Calculated properties

Formula; Space group; System; Method; Remark; Result
BN; F-43m; slip by 1/2[1-10] on (111), in the glide set; LDA on r2SCAN geometries; "not checked against measurements; the true top may lie between two points"; unstable SFE with both in-plane and out-of-plane relaxation 3774 mJ/m²
InAs; F-43m; slip by 1/2[1-10] on (111), in the shuffle set, with 10×10²⁰ free holes per cm³; DFT (r2SCAN); not checked against measurements; "γ_usf with in-plane atomic positions held fixed and relaxation along the plane normal 830 mJ/m²; position of the unstable stacking fault as a fraction of the slip vector (normal relaxation only) 0.5; peak restoring shear stress from the GSFE curve, normal-only relaxation 6.51 GPa"
CdS; F-43m; slip by 1/2[1-10] on (111), in the shuffle set; HSE06 on r2SCAN geometries; not checked against measurements; γ_usf with in-plane atomic positions held fixed and relaxation along the plane normal 597 mJ/m²
zinc sulfide; F-43m; 1/2[1-10](111) slip, shuffle set, n = 2×10²⁰ cm⁻³; PBEsol on r2SCAN geometries; not checked against measurements; γ_usf with in-plane atomic positions held fixed and relaxation along the plane normal 917 mJ/m²
indium antimonide; F-43m; 1/2[1-10](111) slip, shuffle set, 2% biaxial tensile strain in the slip plane; DFT (r2SCAN); not checked against measurements; "γ_usf with in-plane atomic positions held fixed and relaxation along the plane normal 769 mJ/m²; position of the unstable stacking fault as a fraction of the slip vector (normal relaxation only) 0.5; peak restoring shear stress from the GSFE curve, normal-only relaxation 5.53 GPa"
cadmium; P63/mmc; 1/3[-1-123](11-22) slip; DFT (r2SCAN); not checked against measurements; "unstable SFE with both in-plane and out-of-plane relaxation 332 mJ/m²; position of the unstable stacking fault as a fraction of the slip vector (normal and lateral relaxation) 0.78"
carbon; Fd-3m; 1/6[11-2](111) slip, glide set; DFT (r2SCAN); not checked against measurements; "γ_usf with in-plane atomic positions held fixed and relaxation along the plane normal 5859 mJ/m²; position of the unstable stacking fault as a fraction of the slip vector (normal relaxation only) 0.5; peak restoring shear stress from the GSFE curve, normal-only relaxation 138.98 GPa; generalized stacking fault energy (GSFE) at the end of the slip path, relaxed only normal to the fault plane 296 mJ/m²"
boron arsenide; F-43m; 1/2[1-10](111) slip, shuffle set, n = 10×10²⁰ cm⁻³; LDA on r2SCAN geometries; not checked against measurements; γ_usf with in-plane atomic positions held fixed and relaxation along the plane normal 2610 mJ/m²
platinum; Fm-3m; 1/2[1-10](110) slip; PBEsol on r2SCAN geometries; not checked against measurements; γ_usf with in-plane atomic positions held fixed and relaxation along the plane normal 697 mJ/m²
Ru; Fm-3m; slip by 1/2[1-10] on (111); DFT (r2SCAN); not checked against measurements; "γ_usf with in-plane atomic positions held fixed and relaxation along the plane normal 1194 mJ/m²; position of the unstable stacking fault as a fraction of the slip vector (normal relaxation only) 0.5; peak restoring shear stress from the GSFE curve, normal-only relaxation 15.82 GPa"
zinc oxide; P63mc; 1/3[-12-10](10-10) slip, cut at d = 1.85 Å, in-plane biaxial strain ε_∥ = +2% (tension positive); HSE06 on r2SCAN geometries; not checked against measurements; γ_usf with in-plane atomic positions held fixed and relaxation along the plane normal 1341 mJ/m²
zirconium; P63/mmc; 1/3[-12-10](10-10) slip, 2% in-plane biaxial tension (strain); RPBE on r2SCAN geometries; not checked against measurements; γ_usf with in-plane atomic positions held fixed and relaxation along the plane normal 311 mJ/m²
palladium; Fm-3m; 1/2[110](001) slip; RPBE on r2SCAN geometries; not checked against measurements; γ_usf with in-plane atomic positions held fixed and relaxation along the plane normal 625 mJ/m²
tungsten disilicide; I4/mmm; 1/2[1-11](110) slip, slip between atomic layers separated by 2.27 Å; PBEsol on r2SCAN geometries; not checked against measurements; γ_usf with in-plane atomic positions held fixed and relaxation along the plane normal 2388 mJ/m²
Cu3Au; Pm-3m; 1/6[11-2](111) slip, cut at d = 2.22 Å, normal strain ε_⊥ = +3% (tension positive), with the work term of the constant normal stress included; PBEsol on r2SCAN geometries; not checked against measurements; "γ_usf with in-plane atomic positions held fixed and relaxation along the plane normal 160 mJ/m²; generalized stacking fault energy (GSFE) at the end of the slip path, relaxed only normal to the fault plane 140 mJ/m²"
IrAl; Pm-3m; glide by [001] on the (110) slip plane; PBEsol on r2SCAN geometries; "not checked against measurements; the true top may lie between two points"; unstable SFE with both in-plane and out-of-plane relaxation 778 mJ/m²